First-principles data

crystal; symmetry; system; method; S (600 K, doping 1e+18 cm⁻³) [μV/K]; S (600 K, doping 1e+19 cm⁻³) [μV/K]; S (600 K, doping 1e+20 cm⁻³) [μV/K]; S (600 K, doping 1e+21 cm⁻³) [μV/K]
Sr₂GeTe₂S₂; P2₁/m; electrons as charge carriers; HSE06 + SOC; -505; -310; -135; -59